DFT results

* HfTaW2Si2 (Fmm2): hybrid DFT (HSE06) theoretical band gap 0.00 eV